HSE06 gives neutral O in an interstitial position (O<sub>i</sub>) in CaPt<sub>3</sub>Si (No. 107) (pure-element reservoirs, 25-atom supercell) (remark: doubtful: it includes the strain energy of another functional's geometry) a defect formation energy of -0.82 eV.

PBEsol gives neutral O in an interstitial position (O<sub>i</sub>) in magnesium silicide (No. 129) (Mg-rich limit, 24-atom supercell) a defect formation energy of -3.65 eV.

PBEsol gives neutral O in an interstitial position (O<sub>i</sub>) in Ag<sub>3</sub>PSe<sub>4</sub> (No. 218) (pure-element reservoirs, 32-atom supercell) a defect formation energy of 0.67 eV.

LDA predicts that a neutral Mg vacancy in K2MgC2O6 (R-3m) (44-atom cell, from the pure elements) (remark: doubtful: it includes the strain energy of another functional's geometry) has a defect formation energy of 8.33 eV.

rMS-RPBEl predicts that neutral interstitial Si (Si<sub>i</sub>) in CaIrPtSi<sub>2</sub> (No. 129) (pure-element reservoirs, 30-atom supercell) (remark: doubtful: it includes the strain energy of another functional's geometry) has a defect formation energy of 3.09 eV.

r2SCAN+rVV10 gives a neutral Pt-site vacancy (v<sub>Pt</sub>) in PtVZr<sub>2</sub> (No. 123) (pure-element reservoirs, 32-atom supercell) (remark: doubtful: the cells may be in different spin or electronic states, so their differences needn't come from the stated change) a defect formation energy of 0.92 eV.

vdW-DF3-opt1 gives a neutral Zr-on-Sn antisite defect (Zr<sub>Sn</sub>) in ordered Hf<sub>0.5</sub>Zr<sub>0.5</sub>SnS<sub>4</sub> (No. 12) (pure-element reservoirs, 24-atom supercell) (remark: doubtful: it includes the strain energy of another functional's geometry) a defect formation energy of -3.76 eV.

PET-OMat-S (machine-learned potential) gives a neutral Al-on-Mg antisite defect (Al<sub>Mg</sub>) (site 2 of 7) in AlMg<sub>14</sub>Sn (No. 38) (pure-element reservoirs, 32-atom supercell) a defect formation energy of 0.06 eV.

SOGGA predicts that a neutral Cu-on-Ga antisite defect (Cu<sub>Ga</sub>) (site 3 of 3) in Cu<sub>6</sub>Ga<sub>6</sub>Zr (No. 12) (pure-element reservoirs, 26-atom supercell) (remark: doubtful: it includes the strain energy of another functional's geometry) has a defect formation energy of 0.61 eV.

r2SCAN gives a neutral Y-site vacancy (V<sub>Y</sub>) in Sn<sub>3</sub>Y<sub>4</sub> (No. 220) (Y-rich limit, 28-atom supercell) a defect formation energy of 3.21 eV.

LDA gives neutral interstitial Rb (Rb<sub>i</sub>) in Hg<sub>2</sub>InRbTe<sub>4</sub> (No. 23) (pure-element reservoirs, 32-atom supercell) (remark: doubtful: it includes the strain energy of another functional's geometry) a defect formation energy of -1.33 eV.

MS2 predicts that a neutral Si-site vacancy (V<sub>Si</sub>) in ytterbium rhodium silicide (No. 139) (pure-element reservoirs, 25-atom supercell) (remark: doubtful: it includes the strain energy of another functional's geometry) has a defect formation energy of 3.46 eV.